{"formula": "monoclinic HfO2", "case": "Nb replacing Hf, spin state with total moment 1 μB for defect charge 0 and 2 μB for defect charge -1", "xc": "DD-r2SCAN", "remark": "the host also self-traps holes; such values missed their lab check", "vertical emission energy if radiative (hole capture at charge -1) [eV]": 3.90, "vertical photoionization energy (hole release from charge 0) [eV]": 5.82}